First-principles data

Si2 W1 in I4/mmm, boron dopant on a silicon site (B(Si))
functional: DFT-r2SCAN
remark: not checked against measurements
formation energy relative to that of B's most stable site (extreme Si-rich limit, where a native defect costs no energy): 0.65 eV